Calculated properties

AcGe3 (actinium germanide) in P6_3/mmc; r2SCAN meta-GGA; magnetic moment per atom 0.0 μ_B/atom
Ra2CeOsO6 in P63/mmc, (11-20) surface; r2SCAN meta-GGA (remark: with the H2O split); adsorption energy of H2O at a cation site -2.40 eV